Computed values

ThBiSe (No. 129)
functional: DFT (PBEsol)
density of electronic states g(E) within roughly 0.2 eV on either side of the Fermi level: 0.504 states/eV per atom

ScIn2P2As (No. 187)
functional: DFT-LDA
density of electronic states g(E) within roughly 0.2 eV on either side of the Fermi level: 0.123 states/eV per atom

ScNbSn4 (No. 22), +2% biaxial strain in the (010) plane
functional: DFT (PBEsol)
density of electronic states g(E) within roughly 0.2 eV on either side of the Fermi level: 0.458 states/eV per atom
E(ε) − E(0): 12.60 meV atom⁻¹
mean biaxial stress (tension positive): 4.768 GPa

CaF2-type nickel disilicide
functional: DFT (PBEsol)
density of electronic states g(E) within roughly 0.2 eV on either side of the Fermi level: 0.294 states/eV per atom
average electron speed at the Fermi level: 6.676 10⁵ m/s

Ta2O4Se (No. 12), at 6 GPa
functional: TPSS
density of electronic states g(E) within roughly 0.2 eV on either side of the Fermi level: 0.191 states/eV per atom

ordered Hf0.5Ti0.5Se2 (No. 115), at 2 GPa
functional: DFT (PBE)
remark: doubtful
density of electronic states g(E) within roughly 0.2 eV on either side of the Fermi level: 0.107 states/eV per atom

AuCuSn2 (Pmma)
functional: DFT (PBEsol)
density of electronic states g(E) within roughly 0.2 eV on either side of the Fermi level: 0.350 states/eV per atom

TiMoAl6 (P4/mmm), -2.4% biaxial strain in the (001) plane
functional: DFT (PBEsol)
density of electronic states g(E) within roughly 0.2 eV on either side of the Fermi level: 0.311 states/eV per atom
E(ε) − E(0): 18.45 meV atom⁻¹
mean biaxial stress (tension positive): -8.395 GPa

RuCoNiSi6 (No. 107), at 3 GPa
functional: TPSS
density of electronic states g(E) within roughly 0.2 eV on either side of the Fermi level: 0.348 states/eV per atom

Cd4SSe3 (Pmmm)
functional: DFT (PBE)
remark: doubtful
density of electronic states g(E) within roughly 0.2 eV on either side of the Fermi level: 0.123 states/eV per atom

ordered InSe0.75S0.25 (No. 221), +3% uniaxial strain along [111], other dimensions held
functional: DFT (PBEsol)
density of electronic states g(E) within roughly 0.2 eV on either side of the Fermi level: 0.515 states/eV per atom
σ_uniaxial (tensile > 0): 2.191 GPa

SnNb2S6 (No. 164), on the lattice of SnPt2S6
functional: DFT-LDA
density of electronic states g(E) within roughly 0.2 eV on either side of the Fermi level: 0.598 states/eV per atom

RuGe2 (No. 225), on the lattice of RuCu2
functional: DFT (PBEsol)
density of electronic states g(E) within roughly 0.2 eV on either side of the Fermi level: 0.720 states/eV per atom

Nb2CGe (No. 194), on the lattice of Nb2CSn
functional: r2SCAN meta-GGA
density of electronic states g(E) within roughly 0.2 eV on either side of the Fermi level: 0.441 states/eV per atom

CoNiGe2 (Pmc21), on the lattice of PdNiGe2
functional: RPBE
density of electronic states g(E) within roughly 0.2 eV on either side of the Fermi level: 0.426 states/eV per atom

InGaNSb (No. 8)
functional: vdW-DF-cx
remark: doubtful
density of electronic states g(E) within roughly 0.2 eV on either side of the Fermi level: 0.238 states/eV per atom

α-nickel sulphide (No. 194), +3.6% biaxial strain in the (0001) plane, other dimensions held
functional: DFT (PBE)
density of electronic states g(E) within roughly 0.2 eV on either side of the Fermi level: 0.762 states/eV per atom
average electron speed at the Fermi level: 3.124 10⁵ m/s
E(ε) − E(0): 30.88 meV atom⁻¹
mean biaxial stress (tension positive): 9.425 GPa

NaAlSi (No. 129)
functional: r2SCAN meta-GGA
density of electronic states g(E) within roughly 0.2 eV on either side of the Fermi level: 0.106 states/eV per atom

FeCoB (No. 69)
functional: DFT (PBEsol)
density of electronic states g(E) within roughly 0.2 eV on either side of the Fermi level: 0.823 states/eV per atom
near-E_F spin polarization: -19.56 %
largest atomic spin magnetic moment: 1.771 μ_B

gamma′-Fe4C, +3% uniaxial strain along [111], other dimensions held
functional: RPBE
density of electronic states g(E) within roughly 0.2 eV on either side of the Fermi level: 1.168 states/eV per atom
near-E_F spin polarization: -52.64 %
largest atomic spin magnetic moment: 3.060 μ_B

BaZrAu4Al4 (P4mm), at 4 GPa
functional: DFT (PBE)
density of electronic states g(E) within roughly 0.2 eV on either side of the Fermi level: 0.505 states/eV per atom

CoAuGe2 (No. 31), -1.5% uniaxial strain along [100]
functional: DFT (PBE)
density of electronic states g(E) within roughly 0.2 eV on either side of the Fermi level: 0.416 states/eV per atom
E(ε) − E(0): 0.891 meV atom⁻¹
σ_uniaxial (tensile > 0): -1.025 GPa

NbWTe4, isolated sheet, +0.75% uniaxial strain in its plane, at right angles to a shortest lattice vector
functional: PW91
density of electronic states g(E) within roughly 0.2 eV on either side of the Fermi level: 0.658 states/eV per atom

LaYTe6 (No. 38), +0.8% biaxial strain in the (001) plane
functional: DFT (PBE)
remark: doubtful
density of electronic states g(E) within roughly 0.2 eV on either side of the Fermi level: 0.284 states/eV per atom